Simulation summary

According to GGA-PBE, Sb_Mg in MgZnO₂ (space group No. 166) (in-plane biaxial strain of -1.6%, (0001) orientation (pseudocubic {111}), 1-in-7 substitution) has a substitution energy E_sub of 7.62 eV.
At the rSCAN level, a film with its surfaces parallel to the (0001) planes of La (thickness of about 9 Å, with substitution of the outermost La by Sc) (remark: doubtful: the average over energy may be far from the value at the Fermi level itself, and can even change the other way) shows an electronic density of states near the Fermi level (within about 0.2 eV) of 3.094 states/eV per atom.